PBE0-D3(BJ)//ωB97X-D3(BJ) run on the gas-phase ion-pair formation e⁻ + CHF2CHF → C2HF3⁺ + H⁻ + e⁻, parent molecule: 1,2,2-trifluoroethyl radical (remark: not checked against measurements) finished: 0 K thermochemical threshold energy = 11.04 eV
r2SCAN-D4//ωB97X-D3(BJ) run on gas-phase dissociative ionization e⁻ + Ni(CO)2(CNMe) → Ni(CO)2 + CNMe⁺ + 2 e⁻, CNMe: methyl isocyanide (remark: not checked against measurements) finished: 0 K thermochemical threshold energy = 12.91 eV
CCSD(T)//ωB97X-D3(BJ) run on gas-phase dissociative electron attachment e⁻ + GaMe2(NH3) → GaMe2⁻ + NH3 (remark: not checked against measurements) finished: 0 K thermochemical threshold energy = -0.46 eV
PBE0-D3(BJ)//ωB97X-D3(BJ) run on ZrHCl2 + H⁻ channel of DEA to gaseous ZrH2Cl2 (remark: not checked against measurements) finished: 0 K thermochemical threshold energy = 2.29 eV
B2GP-PLYP-D3(BJ)//ωB97X-D3(BJ) run on process GeH3I(g) + e⁻ → GeH3(g) + I⁺(g) + 2e⁻ (remark: not checked against measurements) finished: 0 K thermochemical threshold energy = 13.12 eV
ωB97M-V//ωB97X-D3(BJ) run on gas-phase dipolar dissociation Si(O)H(OH) + e⁻ → Si(O)H⁺ (rearranged) + OH⁻ + e⁻ (remark: not checked against measurements) finished: 0 K thermochemical threshold energy = 9.72 eV
B2GP-PLYP-D3(BJ)//ωB97X-D3(BJ) run on gas-phase dissociative ionization e⁻ + Cp → C5H4 (SMILES [C]1C=CC=C1) + H⁺ + 2 e⁻, parent molecule: cyclopentadienyl radical (remark: not checked against measurements) finished: 0 K thermochemical threshold energy = 18.36 eV
ωB97M-V//ωB97X-D3(BJ) run on gas-phase dissociative ionization e⁻ + Re(OMe) → Re⁺ + OCH3 + 2 e⁻ (remark: not checked against measurements) finished: 0 K thermochemical threshold energy = 10.71 eV
r2SCAN-D4//ωB97X-D3(BJ) run on the gas-phase dissociative electron attachment e⁻ + AsClBr → AsCl⁻ + Br (remark: not checked against measurements) finished: 0 K thermochemical threshold energy = 1.50 eV
r2SCAN-D4//ωB97X-D3(BJ) run on gas-phase ion-pair formation e⁻ + Ru(CO)(PMe3) → Ru(PMe3)⁻ + CO⁺ + e⁻ (remark: not checked against measurements; a ground state's spin is unsure) finished: 0 K thermochemical threshold energy = 15.86 eV
CCSD(T)//ωB97X-D3(BJ) run on gas-phase dissociative electron attachment e⁻ + AsCl2(OEt) → AsCl2⁻ + OEt (remark: not checked against measurements; a ground state's spin is unsure; a structure keeps a stray imaginary mode) finished: 0 K thermochemical threshold energy = 1.50 eV
B2GP-PLYP-D3(BJ)//ωB97X-D3(BJ) run on dissociative electron capture by gaseous TeOF4 to give TeF4⁻ and atomic oxygen (remark: not checked against measurements) finished: 0 K thermochemical threshold energy = -0.41 eV
r2SCAN-D4//ωB97X-D3(BJ) run on gas-phase electron-impact dissociative ionization e + SiS2 → SiS⁺ + S + 2e (remark: not checked against measurements) finished: 0 K thermochemical threshold energy = 14.08 eV
ωB97M-V//ωB97X-D3(BJ) run on gas-phase dissociative electron attachment e⁻ + MoOCl(OEt) → MoO(OEt) + Cl⁻ (remark: not checked against measurements) finished: 0 K thermochemical threshold energy = 0.78 eV
ωB97M-V//ωB97X-D3(BJ) run on process CF3CHF(g) + e⁻ → CF3CH(g) + F⁺(g) + 2e⁻, parent molecule: 1,2,2,2-tetrafluoroethyl radical (remark: not checked against measurements) finished: 0 K thermochemical threshold energy = 22.65 eV
PBE0-D3(BJ)//ωB97X-D3(BJ) run on process CFI(g) + e⁻ → CF(g) + I⁺(g) + 2e⁻ finished: 0 K thermochemical threshold energy = 12.39 eV